First-principles data

Compound; Space group; Theory; Result
Y4GeSbTe2; P2/m; r2SCAN+rVV10; "rigidity modulus 42.3 GPa; Young's modulus (Y) 105 GPa; Poisson's ratio σ 0.24; ρ_calc 5.88 g cm⁻³; bulk modulus under hydrostatic loading 66.3 GPa; universal elastic anisotropy index 0.87"
PtNb₄Ti₄; Fmmm, No. 69; DFT (r2SCAN); "electric field gradient (EFG) V_zz at niobium nuclei -4.65 ×10²¹ V/m²; electric field gradient asymmetry η at the niobium nucleus 0.77; magnitude of C_Q(Nb) 36.0 MHz; maximum niobium nuclear quadrupole resonance (NQR) frequency 5.71 MHz"
Pd₃Ti₃GeSi₂; P6̄2m, No. 189; DFT (r2SCAN); "electric field gradient (EFG) V_zz at silicon nuclei -0.22 ×10²¹ V/m²; electric field gradient asymmetry η at the silicon nucleus 0.00"
ThH₂P₂O₆; P3̄m1, No. 164; r2SCAN+rVV10; VB1–VB2 splitting 0.40 eV
Sm(OH)2F; P21/m; DFT (r2SCAN); volume 10.2 Å³/atom
Ti6Pd5Cu; Immm; DFT (r2SCAN); "electric field gradient (EFG) V_zz at copper nuclei -1.45 ×10²¹ V/m²; electric field gradient asymmetry η at the copper nucleus 0.36; magnitude of C_Q(Cu) 7.69 MHz; maximum copper nuclear quadrupole resonance (NQR) frequency 3.92 MHz"
PuCuRbCl₅; C2/c, No. 15; r2SCAN+rVV10; "convex hull distance ΔE_hull 75 meV/atom; atomization energy per atom 3.85 eV atom⁻¹; ρ_calc 4.02 g cm⁻³; SOC-corrected formation energy -1.931 eV atom⁻¹"
LiPdH; P4/mmm; DFT (r2SCAN); D(E_F) 0.14 per eV per atom